Calculated properties

D1a WNi4, (101) slab, 11.9-Å-thick slab
functional: DFT (PBEsol)
work function φ: 4.9 eV

Al3B2P4As [Cm], Si substitutional on Al (next to 1 As and 3 P), substitution level 1/21
functional: DFT-LDA
remark: doubtful: it includes the strain energy of another functional's geometry
substitution energy E_sub: 1.1 eV

Ag4Cu, (0001) film, about 11 Å thick ({111} on the underlying cubic axes), with Pd for the outermost Ag
functional: HISS
calculated energy gap: 0.0 eV

VFe4AlSi2 [R-3m], Ta substitutional on vanadium, substitution level 1/4
functional: MS-PBEl
remark: doubtful: it includes the strain energy of another functional's geometry
substitution energy E_sub: 0.6 eV

MgPtIn, (100)-oriented film, ≈14 Å thick, In → Sn substitution at the outermost In sites
functional: DFT (PBEsol)
electronic DOS in a window of about ±0.2 eV centered on the Fermi energy: 0.401 states/eV per atom

HfNb2VN4 [P3m1]
functional: DFT-LDA
electronic DOS in a window of about ±0.4 eV centered on the Fermi energy: 0.333 states/eV per atom

SrPdNiZn [R3m], (11-20) slab, 4.3-Å-thick slab
functional: DFT-LDA
electronic DOS in a window of about ±0.2 eV centered on the Fermi energy: 0.608 states/eV per atom

scheelite-type CaMoO4 [I41/a], Lu substitutional on Mo, doped with 25% lutetium
functional: DFT (PBEsol)
total magnetization of the cell: 3 μ_B
largest on-site spin moment: 0.488 μ_B

Ti6C5O [C2/m], (010) slab, 9.1-Å-thick slab
functional: DFT (PBEsol)
work function φ: 4.1 eV

Ni4AuS8 [F-43m]
functional: r2SCAN meta-GGA
lattice parameter a: 9.637 angstrom

SrRhPdP2 [I-4m2]
functional: OFR2
remark: doubtful: it includes the strain energy of another functional's geometry
ΔEf: -0.8 eV per atom

CsZnInCl6 [P312], neutral F interstitial, supercell size: 27 atoms
functional: DFT-LDA
total magnetization of the cell: 1 μ_B
largest on-site spin moment: 0.275 μ_B

MnPt4Fe2Co3 [P2/m]
functional: N12
remark: doubtful: it includes the strain energy of another functional's geometry
mixing enthalpy with respect to P4/m MnPt4Co5 and P4/m MnPt4Fe5: 2.713 meV/atom

Li2SO4 [Cmcm], neutral Li-on-S antisite defect, 42-atom cell, μi = μi(pure element)
functional: mBEEF
remark: doubtful: it includes the strain energy of another functional's geometry
E_form: 10.1 eV

NbVO5 [P4/nmm], neutral V vacancy, 28-atom cell, from the pure elements
functional: HSE06 hybrid DFT
remark: doubtful: it includes the strain energy of another functional's geometry
E_form: 17.1 eV

Y5PtAu4 [P4/mmm]
functional: r2SCAN meta-GGA
atomic volume: 23 Å³ per atom